First-principles data

When F on O's site next to Li on Ga's site in β-Ga2O3 (C2/m) (charge +2, spin 3/2, on the Ga site with 4 O at a mean 1.84 Å and the O site with 4 Ga at a mean 2.01 Å, about Cs symmetry, nucleus: O with 1 Li at 1.88 Å and 2 Ga at 2.02 Å, with the most spin) is calculated with DD-PBE0 on HSE06 geometries (remark: the ground state is unsure), the isotropic ¹⁷O hyperfine coupling a is -16.9 MHz, the axial ¹⁷O hyperfine coupling b (A∥ = a + 2b) is -44.8 MHz, the quadrupole coupling eQVzz/h of ¹⁷O is -15.0 MHz and the net spin on the atom (in its Voronoi cell) is 0.929 electrons.
When the reaction Ir(cod)(Cp)* → Ir(cyclo[CCH2CH2CHCHCH2CH2CH])(Cp)* + H* on Ir(211) precovered with 7.7 CO per nm² (1.82 nm² cell, cod: 1,5-cyclooctadiene) is calculated with harmonic transition-state theory on rev-vdW-DF2 (remark: this method missed its lab check on clean surfaces' barriers; any barrier to entering the layer is left out; may be too fast, as any rise to the separated fragments isn't counted), the log10 of the reaction probability per collision from the gas (300 °C, if the layer doesn't block it) is 0.0.
We ran HSE on H_i close to the Ge(001)–HfO2 boundary (interface 2 (lower (001) face of Ge, against HfO2), 2.3 Å into the Ge, coordinated by 2 Ge in charge state +1 and by 1 Ge in charge state -1) (remark: one site in one model) and found that its net spin moment (charge state 0) is 1 μB, its length of the H atom's shortest bond, to Ge (charge state 0) is 1.693 Å, its intrinsic atomic orbital (IAO) charge of the H atom (charge state 0) is -0.06 e and its largest Hirshfeld spin of one atom, on Ge (charge state 0) is 0.26 μB.
When the reaction O(surface) + 2 HF(g) → 2 F(surface) + H2O(g) on initially bare m-WO3(001) after substitution of 2.8 O/nm² by 2 F per O removed (periodic surface cell, 1.08 nm² in area) is calculated with HSE06//r2SCAN+rVV10 (remark: not checked against measurements), the mean reaction energy (from zero up to this coverage) is -0.51 eV and the mean reaction energy (from 1.8 per nm² up to this coverage) is -0.60 eV.
We ran r²SCAN on an O atom (bonded to 1 In and 2 Ga; 2.61 Å from the defect) at interstitial H (charge -1; as H on metal; nearest metals In at 1.8 Å, Ga at 2.5 Å, Ga at 2.7 Å, Ga at 2.9 Å and Ga at 3.0 Å) in amorphous In-Ga oxide (In:Ga = 1:5) (remark: such values missed their lab check; a learned potential made the glass; usually not the lowest form at this charge) and found that its quadrupole coupling C_Q of ¹⁷O is 5.80 MHz and its field-gradient asymmetry η is 0.48.
When Cl on the Al site at the metastable θ-CuAl2(001) (Al-terminated)‖WC-type TaN(0001) (N-terminated) coincidence interface (optimal segregation site, A = 1.08 nm² per solute, coincidence lattice of 3:15 surface meshes, azimuthal rotation 15°, TaN strained by 0.1% and -3.7%) is calculated with r²SCAN (remark: an idealized interface, with no sites tried inside the TaN; the clean interface may be only metastable; a lower structure may exist), the shortest Cl-Al distance from the solute is 2.29 Å, the shortest Cl-N distance from the solute is 2.90 Å and the Voronoi volume of the Cl solute is 18.1 Å³.
When the band of the antisymmetric Hf-O stretch of O bonded to two Hf (one mode per cell) at the reacting site before the step O-HfCl3* + H2O → O-HfCl2(OH)* + HCl (earlier: HfCl4 binds at O-H and loses Cl as HCl) on a-HfO2 surface at a coverage of 6.7 OH/nm² (computational cell 1.2 nm² in area) is calculated with rev-vdW-DF2 (remark: not checked against measurements; one small patch, and a learned potential made the glass), the infrared intensity (per cell, field normal to the surface) is 53 km/mol.
We ran LAK on r2SCAN geometries on an O atom (bonded to 1 Ga and 3 Zn; 2.64 Å from the defect) at an O vacancy with one H 3.7 Å away (charge -1; as H on metal; the missing O was bonded to 1 In, 1 Ga and 2 Zn; the metals nearest to the vacant site are Zn at 1.6 Å, In at 2.0 Å, In at 2.2 Å, Zn at 2.3 Å and Ga at 3.0 Å) in amorphous oxide with a metal composition of In:Ga:Zn = 4:2:3 (remark: such values missed their lab check; a learned potential made the glass; it may ionize in a larger cell; metals trap two of the electrons, and in HSE06 such forms are almost never as stable as charge +1) and found that its quadrupole coupling C_Q of ¹⁷O is 3.66 MHz.
When Li on Sc's site in cubic Sc2O3 (Ia-3) (on the 8a site with 6 O neighbours at a mean 2.12 Å) is calculated with HSE, the distance from the Li atom to its nearest neighbour, O (charge +3) is 1.93 Å, the displacement of the Li atom from the lattice site (charge +3) is 0.93 Å, the distance from the Li atom to its nearest neighbour, O (charge +2) is 1.93 Å, the displacement of the Li atom from the lattice site (charge +2) is 0.81 Å, the distance from the Li atom to its nearest neighbour, O (charge -2) is 2.20 Å and the displacement of the Li atom from the lattice site (charge -2) is 0.04 Å.
When a Ga dangling bond with two As and one O back-bond near the Al2O3/cation-terminated In0.5Ga0.5As(001) interface (0.5 Å into the In0.5Ga0.5As from interface 2, the lower cation-terminated (001) face of In0.5Ga0.5As against Al2O3, total charge 0, reaction: Ga• + H2S → Ga-SH + H) is calculated with r2SCAN+rVV10 + transition-state theory with a kT/h prefactor (remark: one path at one site in one model; the released atom ends up bonded, not free; not checked against measurements), the log10 of the zero-point-corrected forward rate per second (at 125 °C) is 3.6 and the log10 of the zero-point-corrected forward rate per second (at 400 °C) is 7.6.
When Zn_{Al}-H_{i} in alpha-alumina (R-3c, No. 167) (charge -1, spin 1/2, about C3 symmetry, nucleus: O with 3 Al at 1.81 to 1.91 Å and 1 Zn at 1.99 Å, 2.11 Å from the atom with the most spin, mean of 3 alike) is calculated with HSE (remark: this charge is never the stable one), the net p spin on the atom (in its PAW sphere) is 0.048 electrons.
When a surface N atom (bonded to 3 Al, and to Ga of the adsorbate; level with the adsorbate-free surface's top heavy atom) beside intact adsorbed GaEt3 on pristine AlN (10-10) facet (coverage 1.08 × 10¹⁴ cm⁻²) is calculated with r2SCAN ΔSCF on r2SCAN+rVV10 geometries (remark: its lab check passed, but had no case like this; at best metastable, as a reacted form is lower), the core-level N 1s binding energy (from the vacuum level of the adsorbate-free surface, calibrated to one measured line) is 401.04 eV, the core-level N 1s binding-energy shift (relative to the substrate's own line) is -0.07 eV, the initial-state part of the N 1s shift (relative to the substrate's own line) is -0.04 eV and the final-state (screening) part of the N 1s shift (relative to the substrate's own line) is -0.03 eV.
When Zn-Mo codoped zincblende AlN with 25% and 8.33% of the cations replaced, respectively (0 GPa, Al32Zn12Mo4N48 quasirandom supercell, single configuration) is calculated with GGA-PBEsol (remark: not checked against measurements; an electronic state is unsure; a structure has almost no gap, so the k-mesh may be too coarse), the energy relative to the wurtzite phase is -27.3 meV per formula unit.
We ran r2SCAN molecular dynamics on a knocked-on nitrogen atom in boron nitride (F-43m, No. 216) (4-fold coordinated by B, 184 atoms in the cell, 0 K, knock-on direction ≈3° from [110] and 33° from an outward bond vector, N atom 2.5 Å ahead and 0.1 Å off that line) (remark: not checked against measurements; from the kinematics of one head-on collision with a free atom) and found that its minimum H ion energy to give the threshold recoil (for any lasting damage) is 113 eV, its minimum He ion energy to give the threshold recoil (for any lasting damage) is 41.1 eV, its minimum B ion energy to give the threshold recoil (for any lasting damage) is 28.9 eV, its minimum F ion energy to give the threshold recoil (for any lasting damage) is 29.1 eV, its minimum Ar ion energy to give the threshold recoil (for any lasting damage) is 36.9 eV and its minimum As ion energy to give the threshold recoil (for any lasting damage) is 53.5 eV.
When Al3Sc (Pm-3m) (L12 structure, under a constant hydrostatic pressure of 4 GPa, in tension along [111], other stresses relaxed, stress and strain counted from the hydrostatic state) is calculated with r²SCAN (remark: not checked against measurements; approximate; only a few wavevectors were tested), the true stress at the first instability (by a soft phonon) is 20.0 GPa and the engineering tensile strain at the first instability is 17.0 %.
When CH3CH2OH* → CH2CH2OH* + H* on Rh(111) precovered with 9.9 F/nm² (slab area 1.01 × 10⁻¹⁴ cm² per cell) is calculated with RPBE//rev-vdW-DF2 (remark: any barrier to entering the layer is left out), the energy of the transition state relative to the gas-phase reactant is 0.68 eV.